DFT results

Compound  Symmetry  Case  Theory  Volume [Å³/atom]
MgPb  Pmma  +3% (001) biaxial strain  revPBE  27.9